DFT results

## Ta2Ni2GeSi [Pmc21], (010) surface, 21.2 Å film
r2SCAN meta-GGA results
work function Φ: 4.34 eV

## rhombohedral Hf2CSn [R3m], (11-20) slab, 9.9 Å thick layer
HSEsol results
work function Φ: 3.62 eV

## hexagonal WRh5 [P-62m], (10-10) slab, 12.2 Å thick layer
GGA-PBEsol results
work function Φ: 4.60 eV

## monoclinic Ca2CuGe2 [C2/m], (010) slab, 4.3 Å thick layer
DFT-LDA results
work function Φ: 2.95 eV

## orthorhombic Fe4Co [Fmmm], (010) slab, 4.0 Å thick layer
optB88-vdW results
work function Φ: 4.69 eV

## tetragonal WFePt2 [P4/mmm], (110) slab, 5.8 Å thick layer
HSE06 hybrid DFT results
work function Φ: 4.74 eV

## orthorhombic Rb2NiS2 [Immm], (010) slab, 10.7 Å thick layer
DFT-LDA results
work function Φ: 3.52 eV

## orthorhombic Fr2Ni3Te4 [Fmmm], (110) slab, 11.4 Å thick layer
r2SCAN+rVV10 results
work function Φ: 3.18 eV

## La2SnSe5, (100) surface slab, ~12 Å thick, indexed on the ordered crystal's axes, outermost Se replaced by Te
r2SCAN meta-GGA results
work function Φ: 5.34 eV

## TiTa2Ge6, (001) surface slab, ~14 Å thick ({0001} of the parent hexagonal lattice), outermost Ta replaced by Nb
GGA-PBEsol results
work function Φ: 4.20 eV

## hexagonal Y3PtAu2In3 [P-62m], (10-10) slab, 19.9 Å thick layer
r2SCAN meta-GGA results
work function Φ: 3.50 eV

## NbPd8 [I4/mmm], (100) surface, 8.2 Å film
r2SCAN+D3(BJ)-ATM results
work function Φ: 4.72 eV

## Ba3Pd3Cu, (001) surface slab, ~15 Å thick, indexed on the ordered crystal's axes, outermost Pd replaced by Zn
HSEsol+SOC results
work function Φ: 2.70 eV

## BaYZn2Ge2, (11-20) surface slab, film thickness ~8 Å, plane indexed on the ordered lattice
BEEF-vdW results
work function Φ: 3.56 eV

## orthorhombic HfZrCuSi4 [Cmcm], (001) slab, 5.5 Å thick layer
GGA-PBEsol results
work function Φ: 4.39 eV

## δ-Al3Ni2 [P-3m1], (11-20) surface, 4.0 Å film
GGA-PBEsol results
work function Φ: 4.62 eV

## trigonal Pd2In3 [P-3m1], (11-20) slab, 6.8 Å thick layer
HSE06 hybrid DFT results
work function Φ: 4.33 eV

## orthorhombic Y2AgSe [Cmcm], (110) slab, 7.8 Å thick layer
optPBE-vdW results
work function Φ: 3.18 eV

## HT-TiPtGe [Pnma], (001) surface, 15.0 Å film
BEEF-vdW results
work function Φ: 4.53 eV

## tetragonal Sc2Cu2In [P4/mbm], (100) slab, 7.1 Å thick layer
r2SCAN meta-GGA results
work function Φ: 3.55 eV

## orthorhombic HfZrBi [Pnma], (100) slab, 11.2 Å thick layer
GGA-PBEsol results
work function Φ: 3.32 eV

## tetragonal Ti5NbCo4 [P4/mmm], (110) slab, 8.3 Å thick layer
r2SCAN meta-GGA results
remark: doubtful
work function Φ: 4.14 eV

## tetragonal HfTiMoCu [P4mm], (110) slab, 4.6 Å thick layer
GGA-PBEsol results
work function Φ: 4.21 eV

## MoSn5 [I4/mcm], (100) surface, 3.6 Å film
r2SCAN meta-GGA results
work function Φ: 4.45 eV

## HfZrAg [I4mm], (110) surface, 9.0 Å film
HSE06 hybrid DFT results
work function Φ: 3.75 eV

## Y5Ir2, (001) surface slab, film thickness ~7 Å
HSE06 hybrid DFT results
work function Φ: 3.07 eV

## TiS [P63/mmc], (11-20) surface, 11.2 Å film
mBEEF results
work function Φ: 3.86 eV

## monoclinic Ta2TiPt2Se10 [Cm], freestanding sheet, layer number N = 1
rVV10 results
work function Φ: 5.23 eV

## tetragonal Y5Pd4In [P4/mmm], (101) slab, 6.9 Å thick layer
r2SCAN meta-GGA results
work function Φ: 3.81 eV

## Ti3V [Cmcm], (001) surface, 8.5 Å film
r2SCAN meta-GGA results
work function Φ: 4.21 eV

## tetragonal RuIr8 [I4/mmm], (110) slab, 11.5 Å thick layer
r2SCAN meta-GGA results
work function Φ: 5.57 eV

## orthorhombic Zr6NbRh5 [Immm], (001) slab, 13.7 Å thick layer
r2SCAN meta-GGA results
work function Φ: 4.05 eV